Simulation summary

Task: estimate the PBEsol result for a substitutional nitrogen impurity at the oxygen site (next to 2 Nb) in K2SbNbO6 (No. 38) (16.7% N).
Answer: net spin moment of the cell 1 μB

Q: What does LDA give for neutral aluminum on the arsenic site in Al4P3As (No. 38) (32-atom cell) (remark: doubtful: the moment doesn't fit the electron count, so bands are partly filled on this k-mesh)?
A: The net spin moment of the cell is 1.333 μB and the largest spin moment on one atom is 0.398 μB.